Simulation summary

An O atom (bonded to C and Ti, and to Al of the surface; one of 2 alike) of intact adsorbed Ti(OMe)4 on bare RuAl(110) (coverage 1.00 per nm²) was studied in PBEsol ΔSCF on r²SCAN+rVV10 geometries (remark: its lab check passed, but had no case like this), where its O 1s core-electron binding energy (CEBE) from EF on a scale anchored to one measured line equals 531.37 eV. Interstitial Na in C (Fd-3m) (charge +1, no free-carrier scattering, 1e20 defects/cm³) was studied in HSE06 (partly with r²SCAN force constants) + T-matrix and Boltzmann transport (remark: the same calculation in r2SCAN missed its lab check on dopants that give free carriers; from a small supercell, whose images affect the defect strongly), where its average defect scattering rate of 4 THz phonons from the force-constant difference alone equals 0.70 ns⁻¹, its average defect scattering rate of 6 THz phonons from the force-constant difference alone equals 3.9 ns⁻¹, its average defect scattering rate of 8 THz phonons from the force-constant difference alone equals 14 ns⁻¹, its average defect scattering rate of 12 THz phonons from the force-constant difference alone equals 82 ns⁻¹, its average defect scattering rate of 16 THz phonons from the force-constant difference alone equals 140 ns⁻¹ and its average defect scattering rate of 24 THz phonons from the force-constant difference alone equals 240 ns⁻¹. gaseous Al(N(CH3)2)3 was studied in ωB97X-D3(BJ), where its μ equals 0.00 D. Within a collision-limit estimate on PBE0-D3(BJ), the gas-phase reaction NH2Br → NH2 + Br (remark: not checked against measurements) is found to have a log10 of the upper-bound first-order rate constant (s⁻¹) in the high-pressure limit at 200 °C of -7.1, a log10 of the upper-bound first-order rate constant (s⁻¹) in the high-pressure limit at 300 °C of -3.0 and a log10 of the upper-bound first-order rate constant (s⁻¹) in the high-pressure limit at 400 °C of -0.2.